First-principles data

Crystal; Symmetry; Case; Method; Remark; Result
Cd₂OS; Pnma; neutral Cd self-interstitial (Cdᵢ), 32-site supercell, all Δμ = 0 relative to the elemental phases; BEEF-vdW; doubtful: it includes the strain energy of another functional's geometry; ΔEf 2.32 eV
KInGe₂O₆(001) surface; C2/c; 5.4-Å-thick slab; HISS; doubtful: it includes the strain energy of another functional's geometry; surface energy 1.09 J m⁻²
CoSb₂O₃Br₂; -; S-for-O substitution (SO) (site 2 of 2) in a sheet, 1 of 12 replaced; r2SCAN+rVV10; not the ground state; "total spin magnetic moment of the cell 12 μ_B; maximum local spin moment 2.539 μ_B"
La₃YIn₄; P4/mmm; neutral Y vacancy (VY), 32-site supercell, all Δμ = 0 relative to the elemental phases; r2SCAN+SOC; doubtful: it includes the strain energy of another functional's geometry; ΔEf 1.63 eV
SrGa2Al; Pnma; (110) surface, 9.1 Å film; HSE; -; computed band gap Eg 0.00 eV
LaRu₂Ga₂; I4/mmm; Pd-for-Ru substitution (PdRu), 1 of 10 replaced; PET-MAD-S 1.6 (machine-learned potential); -; substitution energy E_sub -1.29 eV
LaAg₂Al₂; Fmmm; -; GGA-PBEsol; -; DOS within ~0.4 eV of EF 0.596 states/eV per atom
Ti2Pd3; C2/m; Ag substituting for Ti, 1 in 12; r2SCAN+D3(BJ)-ATM; doubtful: it includes the strain energy of another functional's geometry; substitution energy E_sub 0.91 eV
MgLaNi₄; F4̄3m; neutral Mg-on-Ni antisite (MgNi), supercell of 24 atoms; LDA; -; DOS within ~0.4 eV of EF 0.778 states/eV per atom
NaSnF2Cl; P21/m; (010) surface, 9.9 Å film; HSE; -; electron affinity χ 1.52 eV
VAu(010) surface; P2₁/m; 4.1-Å-thick slab; HSE; -; DOS within ~0.2 eV of EF 0.394 states/eV per atom
TiSn₂; Fddd; -; r²SCAN; -; DOS within ~0.4 eV of EF 0.659 states/eV per atom
Hf₅Se₄(110) surface; I4/m; 21.9-Å-thick slab; HSE; -; DOS within ~0.2 eV of EF 0.368 states/eV per atom
Ta₆CrAlC₄; P6̄m2; neutral Al-on-Ta antisite (AlTa) (site 1 of 3), 48-site supercell, all Δμ = 0 relative to the elemental phases; mBEEF; doubtful: it includes the strain energy of another functional's geometry; ΔEf 1.81 eV
VIr6Rh; P4/mmm; Fe substituting for Ir (next to 8 Ir and 4 Rh), 1 in 24; r²SCAN; -; "unit-cell edge length a 3.821 Å; lattice parameter c 7.623 Å; ⟨d⟩ from the doped site to its 12 NNs 2.709 Å; lattice volume change on a per-atom basis -0.273 %"
CsB₃H₈; Cmcm; neutral H self-interstitial (Hᵢ), supercell of 72 atoms; DD-RSH-CAM; -; "computed energy gap between occupied and unoccupied states 3.820 eV; total spin magnetic moment of the cell 1 μ_B; maximum local spin moment 0.158 μ_B"